Relaxed structures from a DFT study of these cases:
- a Ga vacancy with added 3 H near the interface of Al2O3 on As-terminated In0.5Ga0.5As(001)
- a Ga vacancy near the interface of Al2O3 on As-terminated In0.5Ga0.5As(001)

They can include metastable forms and reference structures, such as a clean host or a free molecule. Learned potentials proposed many of the starting structures, and made any amorphous part.

A periodic cell (Al58As56Ga23H7In24O81, charge +1, net moment 1 μB), relaxed in r2SCAN:
249
Lattice="11.849 0 0 0 11.7451 0 -0.5169 -0.4714 31.2563" pbc="T T T"
As 0.925 0.729 0.222
As 7.961 2.067 0.245
As 4.15 4.716 0.213
As 8.128 7.746 0.252
As 10.666 4.855 0.403
H 5.26 5.739 0.397
As 0.689 6.521 0.493
As 3.476 9.359 0.641
As 9.614 9.706 0.626
In 11.821 2.768 1.545
In 5.809 8.729 1.536
Ga 2.659 11.48 1.596
Ga 8.537 0.011 1.731
In 5.738 2.947 1.677
Ga 2.637 5.735 1.894
Ga 9.021 5.954 1.856
In 11.707 8.629 1.871
As 4.119 1.318 2.998
As 10.1 1.398 3.087
As 7.405 4.427 3.098
As 4.204 7.204 3.166
As 7.267 10.184 3.189
As 1.435 4.131 3.278
As 1.41 10.145 3.296
As 10.155 7.304 3.505
In 5.676 -0.065 4.614
Ga 2.87 2.75 4.647
Ga 8.711 2.842 4.55
In 11.598 11.637 4.641
In 5.733 5.729 4.668
Ga 2.831 8.652 4.652
Ga 8.668 8.774 4.741
In 11.744 5.661 4.753
As 1.433 1.327 6.08
As 7.345 1.374 6.054
As 4.191 4.22 6.147
As 10.045 4.241 6.129
As 1.481 7.2 6.146
As 7.302 7.248 6.127
As 4.15 10.168 6.115
As 10.049 10.204 6.18
Ga 8.695 5.775 7.543
Ga 2.773 11.627 7.548
Ga 8.682 -0.07 7.581
In 5.793 2.787 7.616
In 11.69 2.788 7.567
Ga 2.826 5.725 7.576
In 5.744 8.721 7.613
In 11.687 8.68 7.567
As 4.17 1.301 9.045
As 10.078 1.346 9.05
As 1.444 4.269 9.03
As 7.374 4.303 9.046
As 4.164 7.2 9.045
As 10.058 7.224 9.023
As 1.412 10.202 9.019
As 7.352 10.197 9.069
In 11.613 5.684 10.446
Ga 2.806 8.738 10.412
In 11.673 -0.107 10.534
Ga 2.82 2.81 10.477
Ga 8.739 2.831 10.492
In 5.767 5.76 10.532
Ga 8.726 8.718 10.513
In 5.75 -0.13 10.575
As 1.25 7.38 11.763
As 4.242 4.188 11.943
As 1.425 1.408 11.965
As 7.354 1.419 11.978
As 10.099 4.229 12.015
As 7.358 7.253 11.971
As 4.174 10.064 11.972
As 10.092 10.181 12.024
H 2.175 6.532 12.602
Ga 2.783 -0.156 13.288
Ga 8.713 -0.034 13.425
Ga 8.668 5.708 13.37
In -0.153 2.798 13.544
In -0.219 8.654 13.523
In 5.817 2.856 13.566
In 5.693 8.559 13.554
As 4.035 6.679 14.409
As 4.175 1.195 14.778
H 2.236 4.848 14.763
As 7.38 10.21 14.816
As 1.378 10.277 14.807
As 9.985 7.103 14.877
As 10.032 1.411 15.042
As 7.324 4.46 15.051
H 3.117 7.598 15.208
As 1.209 3.982 15.485
Ga 8.695 8.717 16.262
In 5.744 -0.191 16.352
In 5.373 5.719 16.435
Ga 2.845 2.312 16.48
Ga 8.687 2.986 16.456
In 11.483 11.49 16.456
In 11.526 5.882 16.617
Ga 2.538 9.843 16.95
As 6.495 7.91 17.501
H 8.49 0.381 17.736
As 4.558 3.498 17.727
As 0.657 8.168 17.659
As 1.862 0.408 17.778
As 7.366 1.402 17.77
As 10.429 9.514 17.903
As 4.791 9.688 17.978
As 10.001 4.516 18.284
H 0.794 7.856 19.139
Al 3.026 3.948 19.423
O 9.604 -0.213 19.77
O 1.422 4.661 19.75
O 6.893 5.874 19.822
O 0.031 1.948 19.942
Al -0.142 3.739 19.887
Al 6.933 7.815 19.909
Al 8.646 5.689 19.998
Al 1.595 1.012 20.105
Al 7.47 1.736 20.219
O 6.977 9.578 20.184
O 4.483 0.319 20.322
O 8.789 7.465 20.398
Al 10.42 1.068 20.515
O 9.142 2.345 20.53
O 2.764 2.433 20.463
O 3.832 5.146 20.55
Al 8.34 10.659 20.517
Al 5.609 10.775 20.562
O 6.073 2.761 20.717
Al 4.473 1.929 20.78
O 7.105 0.142 20.913
Al 5.485 5.729 20.872
Al 2.144 5.829 21.04
O 5.463 7.495 21.079
O 1.155 -0.132 21.315
O 2.645 7.507 21.401
O 11.172 3.836 21.614
O 8.755 4.949 21.627
O 0.393 6.375 21.595
Al 9.852 8.233 21.665
O -0.294 8.879 21.839
O 9.147 9.865 21.879
Al 9.339 3.313 22.04
Al 4.157 8.299 22.011
O 4.747 10.012 22.002
O 10.522 0.761 22.291
O 6.24 5.113 22.402
Al 1.093 7.839 22.388
Al 0.659 10.383 22.39
O 4.359 2.669 22.485
Al 6.16 3.313 22.463
O 2.001 4.776 22.517
O 7.787 2.539 22.639
Al 0.19 4.99 22.644
Al 2.735 3.265 22.917
Al 7.923 5.891 22.934
O 9.298 7.151 22.991
O 1.945 9.379 23.037
Al 9.743 10.84 23.223
Al 11.421 1.862 23.359
O 1.256 2.441 23.362
Al 4.802 10.962 23.563
O 5.893 0.745 23.724
O 10.096 3.003 23.699
O 4.114 7.697 23.716
O 11.414 10.713 23.823
O 8.476 0.013 24.004
Al 7.478 1.468 24.013
O 3.544 0.502 24.13
O 1.243 7.28 24.087
O 7.1 7.066 24.215
O 6.099 3.139 24.308
O -0.396 5.161 24.331
O 8.303 4.844 24.397
O 6.145 10.008 24.367
Al 4.652 1.91 24.47
O 9.069 9.43 24.53
Al 8.822 7.708 24.624
Al 2.595 8.549 24.565
O 3.255 3.298 24.68
Al 5.41 7.177 24.785
O 3.778 9.951 24.844
Al 9.955 4.304 24.924
O -0.04 1.377 25.032
Al 7.727 10.438 24.962
Al 6.679 4.598 25.123
Al 1.505 2.356 25.269
O 5.133 5.475 25.284
Al 0.822 6.08 25.332
Al -0.134 -0.317 25.408
Al 3.03 -0.323 25.679
O 7.905 1.651 25.806
Al 3.63 4.62 25.859
O 9.589 6.936 25.948
O 1.362 10.718 25.932
O 2.478 5.878 25.951
Al 5.332 9.837 25.988
O 2.47 1.275 26.304
O 4.958 1.936 26.281
O 0.975 3.659 26.276
O 5.343 8.079 26.316
O 2.247 8.414 26.323
O 10.312 0.009 26.485
O 9.862 3.445 26.461
Al 9.539 1.649 26.603
O 7.121 10.245 26.596
Al 6.571 2.296 26.786
O 6.82 4.061 26.767
O 0.303 6.692 26.917
O 4.423 11.087 26.883
Al 10.587 7.53 27.247
O 11.155 9.228 27.259
Al 1.148 9.531 27.343
O 3.533 3.833 27.477
Al 2.153 6.96 27.488
Al 3.511 2.012 27.561
Al 1.108 3.637 28.011
Al 5.219 7.599 28.049
Al 10.633 10.797 27.995
O 3.849 6.501 28.246
Al 9.701 3.684 28.316
O 8.426 8.436 28.345
Al 7.704 9.992 28.258
O 9.394 1.905 28.375
O 6.916 1.992 28.445
Al 6.767 4.824 28.36
O 6.601 6.561 28.426
O 0.474 11.106 28.372
O 1.866 2.111 28.635
O 11.359 4.084 28.706
O 1.693 5.276 28.712
O 1.781 8.422 28.665
O 9.061 11.086 28.731
Al 4.763 11.19 28.652
O 8.474 4.89 28.769
O 10.347 6.738 28.838
O 4.711 9.135 28.788
O 4.47 1.311 28.916
Al 3.632 4.874 28.997
O 6.559 11.141 29.019
Al 8.451 6.839 29.095
Al 8.017 0.776 29.22
O 5.441 4.073 29.234
O 2.981 11.016 29.181
Al 1.558 0.434 29.353
Al -0.08 5.72 29.355
Al 3.066 9.255 29.587
Al 5.685 2.33 29.715
H 9.527 9.426 30.454

A periodic cell (Al58As56Ga23H7In24O81), relaxed in r2SCAN:
249
Lattice="11.849 0 0 0 11.7451 0 -0.5169 -0.4714 31.2563" pbc="T T T"
As 0.927 0.732 0.22
As 7.953 2.066 0.245
As 4.142 4.698 0.202
As 8.123 7.741 0.249
As 10.66 4.84 0.397
H 5.253 5.72 0.393
As 0.682 6.509 0.5
As 3.47 9.351 0.636
As 9.609 9.7 0.629
In 11.812 2.758 1.558
In 5.796 8.718 1.552
Ga 2.65 11.467 1.602
Ga 8.532 0.001 1.74
In 5.729 2.934 1.69
Ga 2.634 5.712 1.896
Ga 9.014 5.941 1.853
In 11.694 8.616 1.887
As 4.11 1.301 3.005
As 10.094 1.385 3.094
As 7.398 4.419 3.101
As 4.196 7.182 3.169
As 7.262 10.172 3.195
As 1.43 4.116 3.285
As 1.401 10.133 3.303
As 10.142 7.286 3.51
Ga 8.704 2.831 4.56
In 5.667 11.664 4.629
Ga 2.858 2.728 4.666
In 5.73 5.721 4.685
Ga 2.818 8.629 4.66
In 11.593 11.627 4.662
In 11.742 5.651 4.767
Ga 8.656 8.756 4.76
As 1.425 1.308 6.106
As 7.338 1.363 6.06
As 10.043 4.228 6.13
As 4.141 10.136 6.111
As 4.184 4.204 6.15
As 1.471 7.188 6.165
As 7.293 7.235 6.152
As 10.041 10.189 6.189
Ga 8.673 -0.084 7.595
In 5.785 2.773 7.627
In 11.687 2.793 7.593
Ga 2.821 5.701 7.597
Ga 8.704 5.757 7.564
In 5.717 8.7 7.645
In 11.671 8.67 7.602
Ga 2.759 11.569 7.563
As 4.16 1.253 9.022
As 10.067 1.341 9.056
As 1.407 4.294 9.058
As 7.368 4.298 9.053
As 4.111 7.207 9.072
As 10.054 7.205 9.054
As 1.407 10.159 9.062
As 7.335 10.189 9.081
Ga 2.777 2.739 10.4
In 11.657 -0.125 10.536
Ga 8.748 2.84 10.505
In 5.774 5.794 10.497
Ga 8.716 8.713 10.526
In 5.729 -0.152 10.6
In -0.132 5.846 10.568
Ga 2.657 8.611 10.551
As 4.33 4.038 11.82
As 1.418 1.396 11.966
As 7.374 1.394 11.982
As 10.116 4.268 11.988
As 7.333 7.253 11.999
As 4.143 10.036 11.974
As 10.114 10.14 12.037
As 1.563 7.067 12.082
H 3.377 4.892 12.614
Ga 2.779 -0.171 13.3
Ga 8.739 -0.061 13.413
Ga 8.681 5.712 13.375
In -0.096 8.551 13.388
In -0.152 2.833 13.522
In 5.859 2.805 13.588
In 5.657 8.557 13.589
As 3.935 6.786 14.562
As 4.16 1.202 14.791
H 2.228 4.897 14.814
As 10.004 7.144 14.843
As 7.381 10.213 14.813
As 1.349 10.272 14.802
As 10.046 1.42 15.025
As 7.318 4.471 15.052
As 1.205 3.991 15.493
H 3.266 7.767 15.52
In 5.746 -0.188 16.344
Ga 8.714 8.729 16.25
Ga 8.693 2.989 16.432
In 11.48 11.493 16.445
Ga 2.835 2.323 16.5
In 5.389 5.738 16.453
In 11.508 5.901 16.588
Ga 2.538 9.857 16.936
As 6.52 7.93 17.521
H 8.5 0.384 17.722
As 0.659 8.172 17.658
As 1.854 0.42 17.791
As 7.378 1.406 17.753
As 4.56 3.482 17.765
As 10.434 9.52 17.905
As 4.8 9.702 17.99
As 9.997 4.534 18.281
H 0.793 7.853 19.137
Al 3.018 3.963 19.435
O 9.596 -0.201 19.779
O 1.416 4.678 19.756
O 6.896 5.885 19.835
Al -0.15 3.755 19.881
Al 6.936 7.829 19.917
O 0.031 1.963 19.952
Al 8.649 5.699 19.998
Al 1.598 1.027 20.12
Al 7.479 1.745 20.192
O 6.973 9.587 20.211
O 4.471 0.348 20.323
O 8.791 7.474 20.409
Al 10.42 1.078 20.516
O 9.145 2.356 20.533
O 2.747 2.466 20.532
Al 8.331 10.673 20.525
Al 5.591 10.79 20.535
O 3.829 5.163 20.56
Al 4.491 1.968 20.744
O 6.101 2.784 20.711
O 7.093 0.161 20.898
Al 5.486 5.74 20.879
Al 2.14 5.845 21.043
O 5.462 7.504 21.088
O 1.151 -0.116 21.329
O 2.641 7.523 21.405
O 11.169 3.849 21.614
O 8.758 4.961 21.63
O 0.391 6.389 21.602
Al 9.85 8.248 21.669
O -0.297 8.893 21.848
O 9.145 9.88 21.886
Al 9.341 3.325 22.04
Al 4.157 8.315 22.009
O 4.736 10.03 21.992
O 10.519 0.767 22.294
O 6.245 5.124 22.41
Al 1.09 7.852 22.392
Al 0.656 10.395 22.397
O 4.387 2.679 22.476
Al 6.175 3.322 22.459
O 2 4.783 22.515
Al 0.193 4.998 22.643
O 7.798 2.551 22.652
Al 2.737 3.252 22.853
Al 7.928 5.904 22.934
O 9.3 7.164 22.997
O 1.94 9.392 23.044
Al 9.745 10.859 23.224
O 1.258 2.446 23.342
Al 11.425 1.87 23.354
Al 4.803 10.976 23.553
O 5.897 0.752 23.734
O 10.102 3.012 23.7
O 4.114 7.712 23.715
O 11.413 10.726 23.831
O 8.476 0.025 24.009
Al 7.479 1.481 24.02
O 3.544 0.516 24.118
O 1.246 7.29 24.09
O 7.101 7.075 24.22
O 6.107 3.148 24.309
O -0.396 5.172 24.329
O 8.309 4.857 24.399
O 6.143 10.012 24.358
Al 4.652 1.927 24.456
O 9.069 9.441 24.536
Al 8.823 7.719 24.629
Al 2.596 8.561 24.565
O 3.251 3.306 24.65
Al 5.409 7.186 24.782
O 3.778 9.966 24.84
Al 9.959 4.311 24.923
O -0.028 1.394 25.026
Al 7.723 10.446 24.956
Al 6.682 4.611 25.117
Al 1.52 2.377 25.245
O 5.132 5.483 25.276
Al 0.828 6.083 25.329
Al -0.128 -0.296 25.41
Al 3.032 -0.306 25.67
O 7.905 1.662 25.812
Al 3.626 4.623 25.838
O 2.486 5.894 25.946
O 1.366 10.733 25.932
O 9.589 6.949 25.953
Al 5.328 9.848 25.981
O 2.472 1.293 26.292
O 4.955 1.954 26.273
O 0.985 3.68 26.258
O 5.339 8.091 26.312
O 2.252 8.429 26.323
O 10.319 0.029 26.487
O 9.865 3.455 26.463
Al 9.536 1.662 26.609
O 7.117 10.253 26.59
Al 6.567 2.312 26.784
O 6.822 4.076 26.762
O 0.308 6.705 26.909
O 4.424 11.102 26.877
Al 10.594 7.54 27.247
O 11.157 9.24 27.26
Al 1.151 9.546 27.342
O 3.529 3.846 27.465
Al 2.155 6.972 27.485
Al 3.511 2.025 27.552
Al 1.113 3.652 27.996
Al 5.218 7.612 28.046
Al 10.634 10.809 27.995
O 3.849 6.515 28.246
Al 9.703 3.696 28.321
O 8.426 8.45 28.347
Al 7.702 10.004 28.253
O 9.392 1.919 28.38
O 6.912 2.006 28.444
Al 6.767 4.839 28.355
O 6.601 6.575 28.419
O 0.476 11.119 28.369
O 1.864 2.123 28.624
Al 4.761 11.203 28.646
O 11.364 4.095 28.696
O 1.694 5.289 28.705
O 1.781 8.434 28.663
O 9.058 11.099 28.724
O 8.475 4.905 28.764
O 10.353 6.749 28.838
O 4.71 9.149 28.782
O 4.468 1.324 28.909
Al 3.633 4.884 28.99
O 6.556 11.153 29.012
Al 8.453 6.853 29.097
Al 8.011 0.788 29.222
O 5.44 4.088 29.224
O 2.982 11.027 29.177
Al 1.559 0.448 29.353
Al -0.078 5.726 29.362
Al 3.066 9.266 29.588
Al 5.68 2.345 29.718
H 9.53 9.423 30.458

A periodic cell (Al58As56Ga23H7In24O81), relaxed in r2SCAN:
249
Lattice="11.849 0 0 0 11.7451 0 -0.5169 -0.4714 31.2563" pbc="T T T"
As 0.933 0.741 0.221
As 7.947 2.076 0.238
As 4.14 4.707 0.196
As 8.124 7.746 0.253
As 10.663 4.847 0.396
H 5.249 5.731 0.382
As 0.685 6.516 0.492
As 3.478 9.36 0.633
As 9.61 9.707 0.628
In 11.816 2.766 1.558
In 5.802 8.726 1.551
Ga 2.657 11.475 1.599
Ga 8.533 0.011 1.737
In 5.73 2.947 1.684
Ga 2.637 5.72 1.894
Ga 9.017 5.948 1.854
In 11.701 8.623 1.881
As 4.116 1.31 3.005
As 10.097 1.392 3.096
As 7.401 4.426 3.103
As 4.199 7.191 3.171
As 7.268 10.18 3.199
As 1.434 4.124 3.288
As 1.407 10.14 3.3
As 10.149 7.294 3.509
In 5.674 -0.071 4.629
Ga 8.708 2.839 4.563
Ga 2.864 2.733 4.666
In 5.737 5.73 4.687
Ga 2.821 8.637 4.661
In 11.6 11.633 4.662
In 11.744 5.658 4.767
Ga 8.665 8.762 4.762
As 1.434 1.312 6.112
As 7.344 1.37 6.066
As 10.049 4.236 6.136
As 4.147 10.147 6.114
As 4.191 4.21 6.151
As 1.473 7.194 6.167
As 7.305 7.239 6.158
As 10.052 10.192 6.194
Ga 8.686 -0.077 7.596
In 5.793 2.784 7.631
In 11.692 2.796 7.594
Ga 2.822 5.703 7.595
Ga 8.714 5.763 7.578
In 5.727 8.71 7.64
In 11.678 8.671 7.612
Ga 2.771 11.577 7.574
As 4.172 1.268 9.037
As 10.074 1.348 9.063
As 1.415 4.292 9.062
As 7.376 4.302 9.067
As 4.119 7.211 9.061
As 10.068 7.204 9.079
As 1.419 10.16 9.07
As 7.349 10.191 9.078
Ga 2.778 2.746 10.42
In 11.663 -0.124 10.537
Ga 8.756 2.844 10.521
In 5.765 5.795 10.494
Ga 2.679 8.608 10.547
Ga 8.721 8.72 10.537
In 5.769 -0.13 10.599
In -0.127 5.818 10.588
As 4.335 4.051 11.839
As 1.418 1.389 11.974
As 7.408 1.395 12.015
As 10.119 4.257 12.022
As 7.331 7.239 12.004
As 4.166 10.056 11.953
As 10.112 10.152 12.04
As 1.555 7.087 12.079
H 3.38 4.902 12.633
Ga 2.803 -0.166 13.3
Ga 8.686 5.719 13.401
In -0.09 8.592 13.39
Ga 8.796 -0.038 13.469
In 5.769 8.694 13.548
In -0.162 2.792 13.553
In 5.849 2.783 13.596
H 3.108 6.735 13.954
As 4.133 1.232 14.81
H 2.193 4.876 14.798
As 10.015 7.158 14.839
As 1.402 10.257 14.797
As 7.435 10.269 14.879
As 4.07 7.239 15.023
As 10.139 1.347 15.131
As 7.33 4.426 15.054
As 1.199 3.977 15.496
Ga 8.788 8.755 16.29
Ga 2.837 8.955 16.309
In 5.66 -0.215 16.362
Ga 8.699 2.92 16.457
In -0.111 -0.251 16.608
Ga 2.789 2.328 16.56
In 5.513 5.665 16.599
In 11.449 5.826 16.572
As 0.754 7.999 17.524
As 6.56 7.959 17.5
H 8.444 0.324 17.734
As 7.334 1.359 17.768
As 4.555 3.46 17.802
As 2.116 0.398 17.876
As 10.612 9.457 17.929
As 4.662 9.637 17.895
As 9.945 4.501 18.279
H 1.068 7.724 18.982
Al 2.995 3.963 19.457
O 9.606 -0.237 19.748
O 1.393 4.676 19.75
O 6.86 5.899 19.827
Al -0.179 3.756 19.869
Al 6.907 7.848 19.9
O -0.001 1.968 19.959
Al 8.612 5.71 19.987
Al 1.57 1.054 20.116
Al 7.468 1.75 20.199
O 6.938 9.621 20.174
O 4.518 0.376 20.319
O 8.759 7.486 20.405
Al 10.404 1.056 20.506
O 9.136 2.34 20.528
Al 8.328 10.673 20.516
O 3.808 5.181 20.559
Al 5.616 10.83 20.605
Al 4.5 1.992 20.749
O 2.731 2.508 20.656
O 6.108 2.809 20.709
O 7.122 0.171 20.946
Al 5.462 5.76 20.886
Al 2.116 5.858 21.041
O 5.443 7.528 21.083
O 1.129 -0.094 21.334
O 2.623 7.534 21.406
O 11.14 3.872 21.595
O 8.73 4.962 21.613
O 0.375 6.4 21.6
Al 9.838 8.249 21.661
O -0.313 8.902 21.852
O 9.121 9.875 21.882
Al 9.333 3.329 22.025
Al 4.134 8.332 22.008
O 4.728 10.048 22.005
O 10.492 0.747 22.286
O 6.231 5.142 22.41
Al 1.072 7.861 22.396
Al 0.643 10.407 22.394
O 4.412 2.676 22.489
Al 6.178 3.34 22.463
O 1.982 4.776 22.498
O 7.793 2.556 22.649
Al 0.18 4.998 22.633
Al 2.709 3.209 22.742
Al 7.919 5.909 22.927
O 9.288 7.167 22.99
O 1.928 9.401 23.042
Al 9.729 10.855 23.222
Al 11.409 1.849 23.343
O 1.234 2.436 23.308
Al 4.791 10.985 23.571
O 5.887 0.754 23.743
O 10.098 3.006 23.682
O 4.101 7.723 23.712
O 11.4 10.732 23.833
O 8.465 0.027 24.012
Al 7.468 1.486 24.018
O 3.53 0.522 24.11
O 1.233 7.295 24.091
O 7.091 7.073 24.223
O 6.113 3.156 24.312
O 11.439 5.175 24.318
Al 4.633 1.946 24.433
O 8.308 4.861 24.388
O 6.131 10.013 24.363
O 9.054 9.443 24.53
O 3.223 3.303 24.611
Al 8.811 7.721 24.626
Al 2.582 8.567 24.565
Al 5.394 7.189 24.778
O 3.765 9.973 24.844
Al 9.954 4.302 24.907
O -0.032 1.402 25.02
Al 7.71 10.45 24.959
Al 6.678 4.627 25.111
Al 1.524 2.396 25.208
O 5.118 5.484 25.264
Al 0.822 6.072 25.324
Al -0.134 -0.285 25.409
Al 3.018 -0.293 25.666
O 7.895 1.666 25.81
Al 3.606 4.617 25.805
O 2.485 5.905 25.937
O 1.356 10.741 25.935
O 9.574 6.961 25.956
Al 5.315 9.851 25.985
O 0.981 3.699 26.231
O 2.457 1.307 26.278
O 4.939 1.972 26.258
O 5.327 8.092 26.309
O 2.24 8.438 26.323
O 10.312 0.036 26.486
O 9.858 3.456 26.452
Al 9.525 1.666 26.604
O 7.105 10.256 26.594
Al 6.553 2.326 26.769
O 6.819 4.089 26.756
O 0.302 6.704 26.903
O 4.414 11.116 26.872
Al 10.592 7.543 27.24
O 11.148 9.244 27.26
Al 1.142 9.553 27.343
O 3.512 3.855 27.447
Al 3.5 2.034 27.535
Al 2.15 6.979 27.476
Al 1.106 3.66 27.972
Al 5.211 7.617 28.044
Al 10.623 10.814 27.992
O 3.84 6.525 28.246
Al 9.695 3.705 28.308
Al 6.76 4.846 28.349
Al 7.688 10.014 28.258
O 9.38 1.929 28.375
O 6.898 2.016 28.431
O 6.595 6.581 28.419
O 8.41 8.461 28.361
O 0.463 11.125 28.372
O 1.85 2.131 28.61
Al 4.75 11.216 28.64
O 11.357 4.102 28.679
O 1.688 5.293 28.696
O 1.773 8.44 28.662
O 9.047 11.11 28.721
O 8.467 4.911 28.762
O 10.346 6.755 28.833
O 4.705 9.157 28.774
O 4.453 1.336 28.899
Al 3.622 4.889 28.973
O 6.544 11.167 29.012
Al 8.446 6.859 29.094
Al 8 0.802 29.211
O 5.426 4.095 29.211
O 2.973 11.035 29.172
Al 1.551 0.458 29.344
Al -0.083 5.73 29.351
Al 3.061 9.273 29.581
Al 5.667 2.353 29.705
H 9.525 9.431 30.457
